Simulation summary

β-Ga2O3 (010) surface without adsorbates, surface Ga atom (bonded to 3 O, and to F of the adsorbate; 0.1 Å below the adsorbate-free surface's top heavy atom) beside reacted SiF4 (split into F3Si (on Ga and O) and F (on Ga)), surface coverage 0.73 nm⁻² by r²SCAN on r²SCAN+rVV10 geometries (remark: the surface is metastable, as it has a lower form; other products may be lower) → net Bader charge of the gallium atom in the ground state 1.91 e, atoms-in-molecules (AIM) charge on Ga with the core vacancy present and its charge counted 2.31 e
gallium in place of an tungsten atom in amorphous W4N, site average by DFT (r2SCAN) (remark: a learned potential made the glass) → Bader charge of Ga -0.11 e, VB(Ga) 13.9 Å³, m_Ga 0 Bohr magnetons, distance between Ga and the closest atom 2.51 Å
zinc-blende GaSb (F-43m), vacancy of Ga next to a vacancy of Sb, charge -2 by DFT (r2SCAN) → average partial charge from Bader analysis of 2 gallium atoms 2.9 Å away from the defect center 0.23 e, average partial charge from Bader analysis of 3 antimony atoms 3.0 Å away from the defect center -0.21 e, q_Bader(Ga) for one atom 3.8 Å from the defect center 0.31 e, average partial charge from Bader analysis of 2 antimony atoms 4.2 Å away from the defect center -0.31 e, average partial charge from Bader analysis of 4 gallium atoms 4.4 Å away from the defect center 0.28 e, average partial charge from Bader analysis of 2 gallium atoms 4.5 Å away from the defect center 0.28 e
4H-silicon carbide, Ga_Si–F_C complex, 4H polytype, charge +2, on the Si site with 4 C at 1.89 to 1.90 Å and the C site with 4 Si at 1.89 Å, atom: Ga with 3 C at 1.93 to 1.94 Å and 1 F at 2.36 Å, part of the defect by DFT (r2SCAN) → net Bader charge on Ga in the ground state 1.26 e
wurtzite gallium nitride, Zn_Ga–Si_Ga complex, q = 0 by DFT (r2SCAN) → q_Bader(Ga) for one atom 3.6 Å from the defect center 1.62 e, average partial charge from Bader analysis of 3 gallium atoms 4.2 Å away from the defect center 1.61 e
hafnium carbide (HfC) (Fm-3m, cubic), Ga_i diffusion by DFT (r2SCAN) → QTAIM (Bader) net atomic charge of Ga at the saddle point 0.56 e, transition-state gallium magnetic moment 0 Bohr magnetons, transition-state relaxation volume 21.6 Å³, shortest Ga–C separation in the transition-state geometry 1.84 Å, shortest Ga–Hf separation in the transition-state geometry 2.24 Å
clean (110) surface of GaAs, surface Ga atom (bonded to 3 As, and to N of the adsorbate; 0.2 Å below the adsorbate-free surface's top heavy atom) beside intact adsorbed ZrCp(NMe2)3, surface coverage 0.74 nm⁻² by r²SCAN on r²SCAN+rVV10 geometries → net Bader charge of the gallium atom in the ground state 0.88 e, atoms-in-molecules (AIM) charge on Ga with the core vacancy present and its charge counted 0.86 e